DFT results

When the (100) surface of Zr2TiO6 (space group P42/mnm) (7.1 Å film) is calculated with r²SCAN-L, the electron affinity is 4.57 eV.
When the (110) MgAuBiTe3 surface (space group P21/m) (t_film = 7.8 Å) is calculated with r²SCAN, the electron affinity is 3.92 eV.
We ran PBEsol+D3 on the (010) surface of GaO (space group Immm) (7.9 Å film) and found that its electron affinity is 3.37 eV.
We ran vdW-DF3-opt2 on the (311) calcium fluoride surface (space group Fm-3m) (t_film = 6.5 Å) and found that its electron affinity is 2.38 eV.
When an ultrathin sheet of SnBiSbTe4 (space group P2/m) (2 ML) is calculated with LAK (remark: doubtful: the k-points may have missed a band edge, or a crossing of bands), the electron affinity is 4.02 eV.
We ran r²SCAN+D3(BJ) on an ultrathin sheet of HfZrVS6 (space group Cm) (2 ML) (remark: doubtful) and found that its electron affinity is 6.15 eV.
We ran PBEsol+D3(BJ) on the (11-20) InAl4P4As surface (space group R3m) (t_film = 4.0 Å) and found that its electron affinity is 3.63 eV.
We ran r²SCAN on the (010) TiVO4 surface (space group P21/m) (t_film = 11.0 Å) and found that its electron affinity is 5.04 eV.
When the (10-10) GaAl2As3 surface (space group P63mc) (t_film = 10.4 Å) is calculated with LDA, the electron affinity is 4.22 eV.
We ran r²SCAN on the (11-20) LaAuZnAs2 surface (space group P3m1) (t_film = 6.5 Å) and found that its electron affinity is 3.47 eV.
We ran r²SCAN on the (110) zinc oxide surface (space group I4cm) (t_film = 13.5 Å) and found that its electron affinity is 4.44 eV. In the lab, ZnO (P63mc) shows an electron affinity of 4.3 eV (n-type).
We ran HSE on the (100) MgCd2O3 surface (space group Cmc21) (t_film = 15.8 Å) and found that its electron affinity is 4.17 eV.
When a (100) film of Fr2SnI4 (about 9 Å thick (on the ordered crystal's own axes), with Br for the outermost I) is calculated with TASK, the electron affinity is 2.64 eV.
We ran LDA on an ultrathin sheet of tin telluride (space group Pnma) (3 ML) and found that its electron affinity is 3.94 eV. Measurements on SnTe (Fm-3m) find an electron affinity of 4.2 eV (8e+20 carriers per cm³, from Al-Al2O3-SnTe junction, tunnelling).
We ran HSE on the (001) potassium dichloroiodate surface (space group C2/c) (t_film = 13.0 Å) and found that its electron affinity is 3.51 eV.
We ran r²SCAN on the (100) Sc4GeO8 surface (space group C2/m) (t_film = 10.1 Å) and found that its electron affinity is 4.19 eV.